Task: estimate the DFT-PBEsol result for Ti3InN in Pm-3m.
Answer: volume 14.3 Å³ per atom

Task: estimate the MACE-MPA-0 (machine-learned potential) result for VNbN₂ in P3m1, no. 156 (remark: doubtful: it relaxed to a cell whose proportions differ from the given one's by over 8%).
Answer: volume 11.9 Å³ per atom

Q: What does DFT-PBEsol give for CoPd2Ni3 in C2 (-2% uniaxial strain along [001])?
A: The volume is 11.9 Å³ per atom.

Q: What does DFT-PBE give for In₃NSb₂ in P3m1, no. 156?
A: The volume is 29.6 Å³ per atom.